Calculated properties

monoclinic tungsten telluride W₅Te₈ (space group C2/m) (-1.5% axial strain in the [001] direction) was studied in optB88-vdW, where its D(E) averaged from about 0.4 eV below to about 0.4 eV above EF equals 0.566 states/eV per atom.

tetragonal Co₂PtGa₃ intermetallic (space group P4/mmm) (lattice parameters set to Ru₂PtGa₃ values) was studied in LDA, where its D(E) averaged from about 0.2 eV below to about 0.2 eV above EF equals 0.572 states/eV per atom, its spin polarization near EF equals 18.26 % and its highest spin magnetic moment among all atomic sites equals 0.578 Bohr magnetons.